Computed values

r²SCAN+rVV10 run on Fe_6 on hydroxylated m-HfO₂(-111) (2.3 terminal and 2.3 bridging OH groups per nm²), lowest heaped or upright form finished: shortest Fe-Fe internuclear distance in the cluster = 2.31 Å, shortest distance to a surface O atom = 2.01 Å, sum of the Bader charges of the cluster atoms = 0.39 e, total Hirshfeld spin moment of the cluster = 20.0 Bohr magnetons, cluster adhesion energy referenced to the unrelaxed gas-phase cluster in its supported shape (positive means bound) = 4.42 eV